{"compound": "CdZrF₆", "space_group": "No. 148", "method": "CHGNet 0.3.0 (machine-learned potential)", "remark": "doubtful: the cell is unstable against strain in DFT", "bulk modulus [GPa]": 7}
{"compound": "V₄TaIr₅", "space_group": "No. 123", "method": "MACE-MPA-0 (machine-learned potential)", "bulk modulus [GPa]": 264}
{"compound": "V₃Fe", "space_group": "No. 223", "method": "PBEsol", "bulk modulus [GPa]": 234}
{"compound": "CrTeO₆", "space_group": "No. 123", "method": "CHGNet 0.3.0 (machine-learned potential)", "bulk modulus [GPa]": 134}
{"compound": "CdSe", "space_group": "Fm-3m", "method": "r2SCAN+D3(BJ)", "bulk modulus [GPa]": 75, "expt.": "bulk modulus = 74 GPa (6-coordinate, high-pressure phase)"}
{"compound": "CoPt", "space_group": "P4/nmm", "method": "MACE-MPA-0 (machine-learned potential)", "bulk modulus [GPa]": 254}
{"compound": "TiSn₂NbTe₈", "space_group": "No. 156", "method": "r2SCAN+D3(BJ)", "bulk modulus [GPa]": 27}
{"compound": "CoInCu4", "space_group": "Pm", "method": "MACE-MPA-0 (machine-learned potential)", "bulk modulus [GPa]": 119}